Computed values

NaCaP (space group F4̄3m) was studied in LDA, where its CBM effective mass equals 0.69 m_0.
Within PBEsol+DMFT, the (110) face of HfTaMn₂ (space group P4/mmm) (6.5 Å film) is found to have a largest screened d-shell local moment in the paramagnetic phase of 1.292 μB, a maximum instantaneous local moment of a d shell of 2.321 μB and a quasiparticle mass enhancement of 1.998.
Ir₇Ni (space group Fm3̄m) was studied in PBEsol+DMFT, where its largest screened d-shell local moment in the paramagnetic phase equals 0.327 μB and its maximum instantaneous local moment of a d shell equals 1.038 μB.
Au₃Ag₃In₂ (space group P3m1) was studied in PET-OMat-S (machine-learned potential), where its formation enthalpy equals 0.01 eV atom⁻¹.
Within HISS, ScGaO3 (space group C2/c) is found to have a CBM effective mass of 0.50 m_0.
Within HSE06+BSE, a sheet of RhPCl2 (space group P3m1) (2 layers) is found to have a binding energy Eb of the lowest-energy direct exciton of 0.388 eV and a lowest bright exciton energy of 2.443 eV.
The (010) face of BaPt₂GeBi (space group P2₁/m) (9.3 Å film) was studied in HSE06, where its electron work function equals 3.47 eV.
Within MACE-MPA-0 (machine-learned potential), a neutral arsenic vacancy (VAs) (site 3 of 3) in InAl₆P₄As₃ (space group R3m) (42-atom cell, from the pure elements) (remark: doubtful) is found to have a formation energy of 3.36 eV.
The (0001) surface of La4Zn2In (space group R-3m) (8.4 Å film) was studied in HSE03, where its computed bandgap equals 0.00 eV.
Within r2SCAN, Mn₃Cu₄Ge₂ (space group P6̄2m) is found to have a mean atomic volume of 13.3 Å³ per atom.
Within r2SCAN, the (101̄0) face of cesium magnesium bromide (CsMgBr₃) (space group P6₃/mmc) (6.5 Å film) is found to have an EA of 0.95 eV.
Within PBEsol, silver incorporated on the mercury sublattice (AgHg) in mercury chromium selenide (HgCr₂Se₄) (space group I4₁/amd) (1 in 4) is found to have a mean density of states in a window of roughly ±0.4 eV centred on EF of 0.273 states/eV per atom, a near-EF spin polarization of 72.45 %, a total magnetization of the cell of 23.03 μB and a largest on-site spin moment of 2.880 μB.
Tantalum incorporated on the hafnium sublattice (TaHf) (site 3 of 4) in ordered HfS₀.₂₅Se₀.₇₅Te (space group Pm) (1 in 8) was studied in optB88-vdW (remark: doubtful: it includes the strain energy of another functional's geometry), where its substitution energy equals 2.10 eV.
Within r2SCAN, MgTa₂Se₄ (space group Pnnm) is found to have a mean atomic volume of 20.5 Å³ per atom.
Within HSE06, the (001) face of Hf₂Mo₂C₃ (space group C2/m) (15.6 Å film) is found to have an electron work function of 3.90 eV.
SrMoF6 (space group Fm-3m) was studied in PBEsol, where its mean density of states in a window of roughly ±0.2 eV centred on EF equals 0.960 states/eV per atom, its near-EF spin polarization equals 100 %, its polycrystalline shear modulus in the Voigt-Reuss-Hill approximation equals 18.57 GPa, its isotropic Young's modulus in the Voigt–Reuss–Hill (VRH) scheme equals 49.82 GPa, its second-order elastic constant C11 equals 137.1 GPa and its second-order elastic constant C12 equals 10.07 GPa.